Calculated properties

Al1 As4 B1 Ga2 (No. 6), -0.75% uniaxial strain along [100]; MS2; CBM effective mass: 0.21 m_e
Ge8SSe7 (Pm), +1.5% biaxial strain in the (001) plane; LAK; CBM effective mass: 0.26 m_e